compound	symmetry	theory	GH [GPa]	aggregate Young's modulus Y (VRH) [GPa]	C11 [GPa]	C12 [GPa]	C13 [GPa]	C33 [GPa]
Bi2S2Se	R3m	PET-OMAD-S+D3(BJ) (machine-learned potential)	24.25	61.75	87.62	28.42	32.58	54.96